First-principles data

Crystal & Symmetry & Case & Method & Remark & Result \\
\hline
TiCuAu & P6/mmm & 2 + 2 superlattice & SCAN+rVV10 & - & density of states within about 0.4 eV of the Fermi level 0.657 states/eV per atom \\
orthorhombic F2RbTl & Pmmn & 2 + 2 superlattice & OFR2 & doubtful: it includes the strain energy of another functional's geometry & energy of formation -2.1 eV/atom \\
orthorhombic IrMg2RuZn2 & Amm2 & 1 + 1 superlattice & LDA & - & net moment 0.0 μB/atom \\
hexagonal Gd2GeNi2Sn & P-6m2 & 1 + 1 superlattice & SCAN+rVV10 & - & net moment 2.4 μB/atom \\
rhombohedral C2W & R-3m & - & PET-OMAD-S (machine-learned potential) & - & volume 9 Å³/atom \\
monoclinic As2CCs2 & C2/m & - & r²SCAN+D3(BJ) & - & static permittivity 7 \\
trigonal HfSe2Te2Zr & P-3m1 & 2 + 2 superlattice & BEEF-vdW & - & energy of formation -1.1 eV/atom \\
chalcopyrite MgSb2Sn & - & - & SevenNet-0 (machine-learned potential) & - & volume 36 Å³/atom \\
cubic NbO6RuSr2 & Fm-3m & - & r²SCAN & - & lattice constant a 7.967 Å; density 6.112 g/cm³; mean distance to the nearest neighbour 2.147 Å; mean distance from Sr to its 12 nearest neighbours 2.817 Å \\
orthorhombic As2LaTe2Y & Pmc2_1 & 1 + 1 superlattice & HSE06 & doubtful: it includes the strain energy of another functional's geometry & energy of formation -1.4 eV/atom \\
monoclinic HfMgZr & P2/m & 1 + 1 superlattice & LAK & - & density of states within about 0.4 eV of the Fermi level 0.561 states/eV per atom \\
Ag2BrI & - & sheet, two layers, parallel, I over a hollow & SCAN & - & calculated smallest direct gap 1.574 eV \\
hexagonal Ni6SbSn & P-6m2 & 1 + 1 superlattice & PET-OMat-S (machine-learned potential) & - & bulk modulus 168 GPa \\
CrHfC2 & I41/amd & - & LDA & - & net moment 0.2 μB/atom \\
rhombohedral Ba2CoFeLa4 & R3m & 2 + 2 superlattice & GGA-PBEsol & - & density of states within about 0.4 eV of the Fermi level 1.124 states/eV per atom \\
cubic Co2LiSi & Fm-3m & - & LDA (VWN) & - & density of states within about 0.4 eV of the Fermi level 0.765 states/eV per atom \\